NbB2 (R-3m) by HSE -> theoretical E_gap 0.0 eV; vs experiment: NbB2 (AlB2 type, P6/mmm): band gap 0 eV (a metal, no gap)
ScInN₂ (#113), superlattice with a 2 + 2 repeat by evGW@r2SCAN -> theoretical E_gap 2.6 eV
Sc₂HfZrN₄ (#123), superlattice with a 2 + 2 repeat by r2SCAN-L -> theoretical E_gap 0.0 eV
HfSnTe4 (P3m1), 2 + 2 superlattice by HSE -> theoretical E_gap 0.0 eV